* As1 Sc2 Te1 (P6_3/mmc, #194), biaxially strained by -3% in the (0001) plane: HSE computed E_gap 0.00 eV
* Al1 B1 Ga2 P4 (R3m, #160), -2.25% (11-20) biaxial strain, out-of-plane dimension fixed: HSE12s computed E_gap 1.48 eV
* Ba2 Mg1 Sb2 (P-3m1, #164): r²SCAN computed E_gap 0.00 eV
* Cd4 S5 Sn1 (I4/mmm, #139): MS1 computed E_gap 0.00 eV
* titanium nickelide (TiNi) (P4/nmm, #129): HSE computed E_gap 0.00 eV [experiment: TiNi (austenite, Pm-3m): band gap 0 eV (metallic, no gap)]
* Mg2 N2 Sr1 (P-3m1, #164), -0.75% [1-100] uniaxial strain: r²SCAN computed E_gap 2.38 eV
* δ-Sb2Te, biaxially strained by -0.75% in the (10-10) plane: vdW-DF-cx computed E_gap 0.00 eV
* alpha′-CoFe, biaxially strained by -2.4% in the (110) plane: r²SCAN+SOC computed E_gap 0.00 eV [experiment: unstrained CoFe (phase not stated): band gap 0 eV (metallic, no gap)]
* In1 Sc1 Se3 Zn1 (Cmcm, #63), +2% (010) biaxial strain, out-of-plane dimension fixed: r²SCAN computed E_gap 1.45 eV
* Bi1 Ca2 O6 Sc1 (R-3, #148): HSE computed E_gap 4.07 eV
* As4 Ge2 Hg1 Mg1 (I-4, #82), -2.4% [001] uniaxial strain: r²SCANh computed E_gap 0.77 eV
* Cu3 Sc1 (Fm-3m, #225): BEEF-vdW computed E_gap 0.00 eV
* Hf1 N2 Sr1 (P4/nmm, #129): evGW0@r²SCAN computed E_gap 2.75 eV
* V2Mo2SSe7 (P3m1): r²SCAN+rVV10 computed E_gap 0.00 eV
* Br1 Cl1 I1 Rb1 (R3m, #160): HISS computed E_gap 3.42 eV
* Pd5In2Cu (I4/mmm): BEEF-vdW computed E_gap 0.00 eV
* Ac1 Cu1 O6 Te1 (P312, #149), shear strain of +1.2% between the [11-20] and [0001] directions: PBEsol0 computed E_gap 3.19 eV
* Ga1 N5 Sc4 (Immm, #71): HSE computed E_gap 1.46 eV
* Ga2 Ni4 Ti1 Y1 (P-6m2, #187), at the lattice parameters of YScNi4Ga2: HISS+SOC computed E_gap 0.00 eV
* As3 B1 In3 Sb1 (Pmm2, #25): sX-LDA computed E_gap 0.00 eV
* rhombohedral BiAlO3 (R3c, #161), biaxially strained by +0.8% in the (11-20) plane: TM computed E_gap 2.74 eV
* Re1 Rh3 (P6_3/mmc, #194): HSE computed E_gap 0.00 eV
* Au1 Ba1 Sb1 Sr1 (F-43m, #216): HSE computed E_gap 0.93 eV
* Li2 Na1 Se9 (Imm2, #44): LAK computed E_gap 0.00 eV
* Ru3Rh (P63/mmc): r²SCAN computed E_gap 0.00 eV
* Au1 C1 N1 O1 (Cmcm, #63): evGW0@PBEsol computed E_gap 2.10 eV
* Cu1 Nb1 Sn1 (P6_3/mmc, #194): HISS computed E_gap 0.00 eV
* Pb2 Sn2 Te5 Zn1 (Imm2, #44): r²SCAN computed E_gap 0.00 eV
* C1 Hf1 Sb1 Zr1 (P6_3mc, #186): BEEF-vdW computed E_gap 0.00 eV
* Fe2 Mn1 (Cmcm, #63), biaxially strained by +1.2% in the (100) plane: r²SCAN computed E_gap 0.00 eV
* K1 La1 O6 Ti2 (C2/m, #12): mBEEF computed E_gap 4.02 eV
* γ-caesium lead triiodide, biaxially strained by +1% in the (001) plane: DD-RSH-CAM computed E_gap 3.80 eV